Task: estimate the r²SCAN ΔSCF on r²SCAN+rVV10 geometries result for a surface Zn atom (bonded to 3 O, and to Cl of the adsorbate; 1.3 Å below the adsorbate-free surface's top heavy atom) beside reacted SiMe3Cl (split into C3H9Si (on O) and Cl (on Zn)) on hydroxylated w-ZnO(0001) with a bridging OH coverage of 5.6 nm⁻² (coverage 0.92 per nm²) (remark: its lab check passed, but had no case like this; the slab has an unscreened polarization field; other products may be lower).
Answer: final-state contribution to the Zn 2p3/2 core-level shift relative to the substrate peak 0.09 eV